Simulation summary

According to DFT (r2SCAN), Ba2RuCdO6 in C2/m (remark: doubtful: two programs disagree under PBEsol) has a mean distance from Ba to its 5 nearest neighbours of 2.842 Å.